Calculated properties

| Compound | System | Method | Remark | Mass-weighted structural difference ΔQ = (Σ mi ΔR_i²)^½ between charge states 0 and -1 [amu^½ Å] | Maximum ionic displacement between the 0 and -1 charge states [angstrom] |
|---|---|---|---|---|---|
| alpha-GaN | (O_N + V_Ga) complex, net spin 2 μB at charge 0 and 1 μB at charge -1 | DD-r2SCAN | the spin is unsure | 1.75 | 0.12 |